Simulation summary

ZrCuAl5 (P4/mmm, No. 123), interstitial He atom (He_i); DFT (r2SCAN); E_bind (single He interstitial) -1.41 eV; ΔV_rel(He_i) 5.7 Å³; change in total magnetic moment of the cell on adding one He atom 0.00 μ_B
La3Fe4Si4 (I4/mmm), interstitial He; DFT (r2SCAN); E_bind (single He interstitial) -0.78 eV; ΔV_rel(He_i) 11.2 Å³; change in total magnetic moment of the cell on adding one He atom 0.00 μ_B
Ti3Nb2Ge3 (P63/mcm, No. 193), interstitial He atom (He_i); DFT (LDA); E_bind (single He interstitial) -1.46 eV; ΔV_rel(He_i) 2.8 Å³; change in total magnetic moment of the cell on adding one He atom 0.00 μ_B
Zr2Ti5N8 (C2/m, No. 12), interstitial He atom (He_i); DFT (r2SCAN); E_bind (single He interstitial) -0.87 eV
Ta2RuPtSn2 (P-4m2), interstitial He; DFT (PBE); E_bind (single He interstitial) -1.12 eV; ΔV_rel(He_i) 2.7 Å³; change in total magnetic moment of the cell on adding one He atom 0.00 μ_B
Al2Ti5N3 (R-3m, No. 166), interstitial He atom (He_i); DFT (r2SCAN); E_bind (single He interstitial) -3.36 eV; ΔV_rel(He_i) 4.6 Å³; change in total magnetic moment of the cell on adding one He atom 0.00 μ_B